{"formula": "hexagonal ruthenium", "sg": "#194", "case": "atomic F_ads on the (0001) face, unreconstructed, with the B step (close-packed, with a triangular microfacet), on the vicinal (01-19) surface with terraces 10.5 Å wide on average, between A and B steps in turn, one F per 8.1 Å of step, with F in the terrace's middle, bonded to 1 Ru of the terrace", "xc": "DFT-PBEsol", "z − z(unrelaxed terrace) [Å]": 1.89, "minimum F-Ru distance [Å]": 1.93}
{"formula": "cubic copper", "sg": "#225", "case": "atomic Cl_ads on the (100) face, unreconstructed, with the step along [011], on the vicinal (9 -1 1) surface with terraces 11.4 Å wide, one Cl per 7.6 Å of step, with Cl in the terrace's middle, bonded to 2 Cu of the terrace", "xc": "DFT-PBEsol", "z − z(unrelaxed terrace) [Å]": 1.88, "minimum Cl-Cu distance [Å]": 2.25}